{"compound": "the reaction Si2H6* → 2 SiH3* on Rh(111) precovered with 2.5 Me-amd per nm²", "system": "1.57 nm² cell, Me-amd: N,N'-dimethylacetamidinate", "method": "rev-vdW-DF2", "remark": "this method missed its lab check on clean surfaces' barriers; it may split as it lands; the path may rise further; only an estimate, as no saddle converged; further bonds break past the saddle", "energy barrier for the surface reaction from the adsorbed initial state [eV]": 0.04}